Computed values

formula & case & functional & remark & ¹⁷O quadrupolar coupling constant C_Q [MHz] & asymmetry parameter of the nuclear quadrupole interaction \\
\hline
low-density non-crystalline InGaZnO4 (mass density 5.53 g/cm³) & O atom (bonded to 1 In and 2 Ga; 4.00 Å from the defect) at interstitial H (charge +1; as a hydroxyl; nearest metals Zn at 2.5 Å, Ga at 2.5 Å, Zn at 2.5 Å, Ga at 2.7 Å and Zn at 3.0 Å) & r²SCAN & such values missed their lab check; a learned potential made the glass & 4.89 & 0.11 \\